Computed values

NbAuPd (Cmme) / r2SCAN+SOC (remark: doubtful: it includes the strain energy of another functional's geometry) / formation energy: -0.17 eV per atom
Rb2KTcO4 (I-4, tetragonal), under an applied pressure of 10 GPa / DFT-r2SCAN / calculated smallest direct gap: 1.606 eV